PET-MAD-S 1.6+D3(BJ) (machine-learned potential) run on Bi2Te3 (space group #166), 2D form, 3 monolayers finished: cleavage energy = 0.33 J/m²
PBEsol+D3 run on Cs2SnI6 (space group Fm-3m), (111) surface, 20.0 Å film finished: electron affinity = 5.47 eV